Calculated properties

PBE+D3(BJ) gives Hg4GaVO8 in F222 a longest distance from O to its first shell of neighbours of 2.076 Å.

DFT-PBEsol gives WMoO6 in P21 (+3% uniaxial strain along [100]) a longest distance from O to its first shell of neighbours of 1.998 Å and a mean transverse strain of -0.998 %.

DFT (r2SCAN) gives TaNbO5 in Pmn21 (-1.5% uniaxial strain along [001]) a longest distance from O to its first shell of neighbours of 2.199 Å and a mean transverse strain of 0.524 %.

DFT-PBEsol gives Cu2HOI in Pnma (at 4 GPa) a longest distance from O to its first shell of neighbours of 0.982 Å and a change in volume of -11.37 %.

DFT-PBEsol gives orthorhombic LaScO3 in Pnma (+4.5% uniaxial strain along [100]) a longest distance from O to its first shell of neighbours of 2.510 Å and a mean transverse strain of -1.275 %.

DFT-PBEsol predicts that HfTiO4 in Pmmn (at 8 GPa) has a longest distance from O to its first shell of neighbours of 2.003 Å and a change in volume of -3.809 %.

DFT-PBEsol gives HfZrO4 in Cmmm (-0.8% uniaxial strain along [001]) a longest distance from O to its first shell of neighbours of 2.103 Å and a mean transverse strain of 0.269 %.

DFT (r2SCAN) predicts that TiRu3O8 in Immm (-0.8% biaxial strain in the (001) plane) has a longest distance from O to its first shell of neighbours of 2.010 Å and a strain normal to the (001) plane of 0.413 %.

DFT-PBEsol gives NaLiMo2O4 in C2/m (+1.6% biaxial strain in the (100) plane) a longest distance from O to its first shell of neighbours of 2.417 Å and a strain normal to the (100) plane of -0.928 %.

DFT-PBEsol predicts that GeSi2O6 in C222 (+2% biaxial strain in the (100) plane) has a longest distance from O to its first shell of neighbours of 1.739 Å and a strain normal to the (100) plane of -1.947 %.

DFT-PBE predicts that LaPb2NbO6 in Amm2 (-0.75% biaxial strain in the (001) plane) has a longest distance from O to its first shell of neighbours of 2.760 Å and a strain normal to the (001) plane of 1.062 %.

DFT-PBEsol predicts that NaAuH2O2 in Pm (at 4 GPa) has a longest distance from O to its first shell of neighbours of 0.994 Å and a change in volume of -7.377 %.

DFT-PBEsol predicts that NaLiMn2O4 in P2 (-3% uniaxial strain along [001]) has a longest distance from O to its first shell of neighbours of 2.363 Å and a mean transverse strain of 0.744 %.

DFT-PBEsol predicts that HfTi3O8 in Immm (+1.5% biaxial strain in the (001) plane) has a longest distance from O to its first shell of neighbours of 2.079 Å and a strain normal to the (001) plane of -0.504 %.

DFT-PBEsol gives SnSi2O6 in C222 (+3% biaxial strain in the (001) plane) a longest distance from O to its first shell of neighbours of 1.635 Å and a strain normal to the (001) plane of -4.189 %.

DFT-PBE predicts that TiSiO4 in Cmmm (-0.8% biaxial strain in the (010) plane) has a longest distance from O to its first shell of neighbours of 2.021 Å and a strain normal to the (010) plane of 0.147 %.

DFT-PBE predicts that Li2GaAlO4 in C2/m (+2% biaxial strain in the (001) plane) has a longest distance from O to its first shell of neighbours of 2.234 Å and a strain normal to the (001) plane of -1.273 %.

DFT (r2SCAN) predicts that Cu4In3AlO8 in P2/m (at 6 GPa) has a longest distance from O to its first shell of neighbours of 2.195 Å and a change in volume of -3.858 %.

DFT (LDA) gives V2O5 in Pmmn (-1% uniaxial strain along [100]) a longest distance from O to its first shell of neighbours of 2.034 Å and a mean transverse strain of 0.375 %.

DFT (r2SCAN) gives Pb2MoO5 in C2/m (+1% uniaxial strain along [010]) a longest distance from O to its first shell of neighbours of 2.318 Å and a mean transverse strain of -0.291 %.

DFT-PBEsol predicts that SnSiO4 in C2 (at 2 GPa) has a longest distance from O to its first shell of neighbours of 1.905 Å and a change in volume of -10.16 %.

DFT-PBEsol gives HfZr3O8 in C2/m (-4.5% uniaxial strain along [010]) a longest distance from O to its first shell of neighbours of 2.112 Å and a mean transverse strain of 1.533 %.

DFT-PBEsol gives ZrWO5 in Pm (-3% biaxial strain in the (100) plane) a longest distance from O to its first shell of neighbours of 2.184 Å and a strain normal to the (100) plane of 1.739 %.

DFT (r2SCAN) gives SnGeO4 in P2/c (-2.4% biaxial strain in the (100) plane) a longest distance from O to its first shell of neighbours of 2.122 Å and a strain normal to the (100) plane of 2.350 %.

DFT (r2SCAN) gives Zn2SnO4 in Pbam a longest distance from O to its first shell of neighbours of 2.133 Å.

DFT-PBEsol gives Pb2SbVO6 in Amm2 (+1% uniaxial strain along [010]) a longest distance from O to its first shell of neighbours of 2.092 Å and a mean transverse strain of -0.249 %.

DFT-PBEsol predicts that BaCaTi2O6 in Imm2 (-2% biaxial strain in the (001) plane) has a longest distance from O to its first shell of neighbours of 1.933 Å and a strain normal to the (001) plane of 1.576 %.

DFT (r2SCAN) predicts that Ga3AsP2O12 in C2 (+0.8% biaxial strain in the (001) plane) has a longest distance from O to its first shell of neighbours of 1.840 Å and a strain normal to the (001) plane of -0.386 %.

DFT-PBEsol gives Ti3SiO8 in C2/m (+1% biaxial strain in the (001) plane) a longest distance from O to its first shell of neighbours of 1.980 Å and a strain normal to the (001) plane of -1.157 %.

DFT-PBE gives BaSrTa2O6 in Amm2 (at 16 GPa) a longest distance from O to its first shell of neighbours of 2.075 Å and a change in volume of -8.755 %.

DFT-PBE predicts that Mg3CdZn2O6 in Cm (+2% biaxial strain in the (001) plane) has a longest distance from O to its first shell of neighbours of 2.222 Å and a strain normal to the (001) plane of -2.233 %.

DFT-PBE predicts that ScTaO4 in Cmc21 (-0.8% biaxial strain in the (100) plane) has a longest distance from O to its first shell of neighbours of 2.211 Å and a strain normal to the (100) plane of 0.507 %.